rhombohedral Na2Sc2Ti3SnO12 (space group R3); DFT-r2SCAN; density: 4.378 g/cm³; mean distance to the nearest neighbour: 1.975 Å; lattice constant a: 5.314 Å; lattice constant c: 27.46 Å; mean distance from Ti to its 3 nearest neighbours: 1.896 Å; mean distance from Sn to its 3 nearest neighbours: 2.002 Å